Q: What does SCAN give for a sheet of P-AuBr (3 layers thick)?
A: The CBM effective mass is 0.69 mₑ.

Q: What does PBE+D3(BJ) give for a sheet of HfSTe [P3m1] (3 layers thick)?
A: The cleaving energy is 0.45 J m⁻².

Task: estimate the DFT-r2SCAN result for the Ti6CN5(010) surface [C2/m] (thickness t = 9.0 Å).
Answer: work function Φ 3.00 eV

Q: What does DFT-PBEsol give for a (010) film of GaAl2N3 (about 14 Å thick ({110} on the underlying cubic axes), with Y for the outermost Al)?
A: The theoretical Eg (direct) is 1.163 eV.

Task: estimate the DFT-r2SCAN result for V_{N}⁰ in TaN [P-6m2] (36-atom supercell at -2.4% (0001) epitaxial strain).
Answer: DOS near EF (about ±0.4 eV) 0.143 states/eV per atom

Task: estimate the RPBE result for the (001) surface of Ta2NbC3 [Immm] (9.5 Å film).
Answer: DOS near EF (about ±0.2 eV) 0.378 states/eV per atom

Q: What does WC give for V_{Te}⁰ (next to 3 Ge and 3 Sb) in a sheet of GeSb2SeTe3 (periodic cell with 28 atoms) (remark: doubtful)?
A: The CBM depth below vacuum is 4.64 eV.

Task: estimate the DFT-PBE result for SnAl2Ga4Li4Ge [Cm] (remark: doubtful: it includes the strain energy of another functional's geometry).
Answer: Li2Ga2AlGe–Li2Ga2AlSn mixing energy (P1 endmembers as reference) 3.136 meV atom⁻¹

Q: What does DFT-PBE give for Zn_{In} (next to 3 As and 1 P) in In3P2As [P3m1] (site fraction 1/12) (remark: doubtful)?
A: The unit cell dimension c is 10.40 Å and the volume change per atom is -2.126 %.

Task: estimate the DFT-PBEsol result for a neutral Nb-on-Cu antisite in sulvanite Cu3NbS4 [P-43m] (32-atom cell, from the pure elements).
Answer: formation energy E_f 1.27 eV

Task: estimate the HSE06@PBE result for a (10-10) film of ZnS (t ≈ 10 Å, outermost S atoms replaced with Se).
Answer: CBM depth below vacuum 3.48 eV

Task: estimate the DFT (LDA) result for a sheet of BeSiCTe [R3m] (4 layers) (remark: doubtful).
Answer: work function Φ 5.25 eV